Computed values

rutile-based superlattice of TiO2 and GeO2 layered parallel to the (110) plane, 2 and 2 cation planes in turn, stress-free, space group Pmma, the ideal rutile cell's axes a ≤ b, single domain at 0 K and fixed strain
functional: LDA
remark: the same calculation in r2SCAN+rVV10 missed its lab check; the soft mode is very sensitive to the pseudopotentials; undoped rutile TiO2 comes out much too soft
mean static relative permittivity: 70.0
static dielectric constant perpendicular to the layers: 26.5
total (electronic + ionic) dielectric constant along a: 36.5
b-axis static dielectric constant: 36.5
c-axis static dielectric constant: 137

elementary step SiFI3* + * → SiFI2* + I* on tetragonal MoSi2(112) with Si termination
functional: harmonic transition-state theory on RPBE//rev-vdW-DF2
remark: an adsorbate has partly split
decadic logarithm of the forward rate coefficient in s⁻¹ at 200 °C: 12.0
decadic logarithm of the forward rate coefficient in s⁻¹ at 300 °C: 12.0
decadic logarithm of the forward rate coefficient in s⁻¹ at 400 °C: 12.0

the gas-phase dissociative ionization e⁻ + ZrMeCl → ZrMe⁺ + Cl + 2 e⁻
functional: ωB97M-V//ωB97X-D3(BJ)
remark: not checked against measurements; a ground state's spin is unsure
thermochemical onset at 0 K: 11.36 eV

NbI3* → NbI2* + I* on the Si-terminated NbSi2(10-12) surface
functional: r2SCAN+rVV10//rev-vdW-DF2
remark: the same calculation in rev-vdW-DF2 missed its lab check; the surface itself rearranges
activation energy (E_a) relative to the adsorbed reactant state: 0.41 eV

Lu-doped tetragonal (P42/nmc) Hf0.5Zr0.5O2 with Lu on 6.25% of cation sites and compensating vacancies on 1.56% of O sites, ε_xx = ε_yy = -2% referred to the polar phase's (111) plane, this phase's own lowest-energy orientation, one SQS realization, Hf15Zr15Lu2O63
functional: r2SCAN+rVV10
remark: the tetragonal cell is distorted, and is tetragonal only on average
CN_eff(Lu): 7.5
average bond length of Lu: 2.277 Å
CN_eff(Hf): 6.6
average bond length of Hf: 2.125 Å
CN_eff(Zr): 6.7
average bond length of Zr: 2.153 Å

Ni interstitial impurity inside a free-standing trigonal-prismatic (2H) MoSe2 monolayer
functional: dielectric-dependent range-separated hybrid r2SCAN
remark: a charge is only barely stable
equilibrium charge state at midgap: 0.00 e
maximum stable charge state: 1 e
smallest stable q (signed): -1 e

rutile-type TiO2, (100) film clamped to the lattice of IrO2, space group Pnn2, the ideal rutile cell's axes
functional: LDA
remark: the same calculation in r2SCAN+rVV10 missed its lab check; the cell is polar, so this may be a frozen ferroelectric's response; r2SCAN+rVV10 missed a lab check of how strain shifts anatase's soft mode; undoped rutile TiO2 comes out much too soft
soft-mode frequency along the a axis: 173 cm-1
soft TO mode frequency for E ∥ b: 176 cm-1
soft TO mode frequency for E ∥ c: 256 cm-1
soft-mode fraction of the ionic dielectric tensor component ε_ion,aa: 0.81
soft-mode fraction of the ionic dielectric constant along b: 0.80
c-axis soft-mode contribution normalized to the c-axis ionic dielectric constant: 0.94

gas-phase dissociative ionization e⁻ + AlH(NEtMe2) → AlH⁺ + NEtMe2 + 2 e⁻
functional: CCSD(T)//ωB97X-D3(BJ)
remark: not checked against measurements
thermochemical onset at 0 K: 9.05 eV